We ran HSE03 on cubic Rh-Cd compound RhCd (P213) (same cell size and shape as RhSn) and found that its density of states within about 0.2 eV of the Fermi level is 0.714 states/eV per atom. We ran LDA on cubic Hf-Pd-Ag compound Hf2PdAg (Fm-3m) and found that its density of states within about 0.2 eV of the Fermi level is 1.091 states/eV per atom and its mean Fermi velocity is 3.813 10⁵ m/s. We ran OFR2 on orthorhombic barium copper arsenide BaCu4As2 (Cmmm) and found that its density of states within about 0.2 eV of the Fermi level is 0.388 states/eV per atom. When TiV3C2N2 (I4/mmm) (on the lattice of TiNb3C2N2) is calculated with GGA-PBEsol, the density of states within about 0.2 eV of the Fermi level is 0.783 states/eV per atom. When orthorhombic hafnium rhodium silicide HfRhSi2 (Pmn21) is calculated with AM05, the density of states within about 0.2 eV of the Fermi level is 0.378 states/eV per atom. When orthorhombic Ta-Nb-Mo compound TaNb3Mo4 (Pmmm) is calculated with HSE06 (remark: doubtful), the density of states within about 0.2 eV of the Fermi level is 0.514 states/eV per atom. When tetragonal Sc-Zn-Al compound Sc3ZnAl2 (P4/mmm) (+3% biaxial strain in (110), no Poisson relaxation) is calculated with rSCAN, the density of states within about 0.2 eV of the Fermi level is 0.527 states/eV per atom. We ran MS2 on orthorhombic yttrium aluminum silicide Y2AlSi2 (Immm) ((001) biaxial strain, ε = +1%) and found that its density of states within about 0.2 eV of the Fermi level is 0.464 states/eV per atom.